r2SCAN+rVV10 gives In adatom on free-standing 1H-phase MoS<sub>2</sub> monolayer under 2% biaxial tension with a top-face and a bottom-face S vacancy placed as close as possible (at the site where it adsorbs) a q<sub>Bader</sub>(In) of 0.54 e, a Hirshfeld atomic spin moment, In of 0.01 Bohr magnetons, a total spin magnetic moment of 1 Bohr magnetons, a minimum In–S distance of 3.36 Å and a minimum In–Mo distance of 3.38 Å.
r2SCAN on r2SCAN+rVV10 geometries predicts that a surface In atom (bonded to 3 As, and to C of the adsorbate; 0.1 Å below the adsorbate-free surface's top heavy atom) beside the adsorbed product of the step AlMe3 → AlMe2* + Me* on bare InAs(110) (coverage 0.64 per nm²) (remark: the product may have lower forms) has a Bader atomic charge q(In) in the electronic ground state of 0.94 e and a final-state partial charge on In from Bader analysis, including the charge of the core hole of 1.06 e.
r²SCAN gives interstitial In in amorphous Ti<sub>42</sub>Si<sub>8</sub>N<sub>50</sub> (largest interstitial voids as initial sites, relaxed, arithmetic mean over sites) (remark: a learned potential made the glass) an In Bader charge at the local minimum of 0.45 e, a Bader volume of In at its equilibrium site of 20.2 Å^3, a magnetic moment of In at its equilibrium site of 0 Bohr magnetons and a distance from In to its nearest neighbor at rest of 2.24 Å.
r²SCAN gives the complex formed by F substituting for O and In substituting for Hf (FO–InHf) in m-hafnium oxide (charge -2, on the O site with 3 Hf at 2.04 to 2.14 Å, atom: In with 4 O at 2.13 to 2.70 Å, part of the defect) a ground-state q<sub>Bader</sub>(In) of 0.96 e.